Q: What does DFT-r2SCAN give for RbYbSe2 [R-3m, No. 166] (-1% biaxial strain in the (0001) plane) (remark: 4f levels left out)?
A: The energy relative to the unstrained cell is 1.695 meV/atom and the mean in-plane stress, positive in tension is -0.924 GPa.

Q: What does MEAM (force field) give for PtNi7 [P-6m2, No. 187] (+1% uniaxial strain along [11-20])?
A: The energy relative to the unstrained cell is 0.725 meV/atom and the uniaxial stress, positive in tension is 1.953 GPa.

Task: estimate the SOGGA result for Hf6NiGa2 [P-62m, No. 189] (-1% uniaxial strain along [0001]) (remark: doubtful).
Answer: energy relative to the unstrained cell 1.030 meV/atom

Task: estimate the PET-OMAD-S (machine-learned potential) result for CaCdNb4O12 [C2/m] (-1.5% uniaxial strain along [010]).
Answer: energy relative to the unstrained cell 1.561 meV/atom and uniaxial stress, positive in tension -2.539 GPa